We ran PBEsol on V4N2AsSb [P-6m2] and found that its bulk elastic modulus is 197 GPa. We ran PBEsol on Mn₂GaC MAX phase [P6₃/mmc] and found that its bulk elastic modulus is 183 GPa.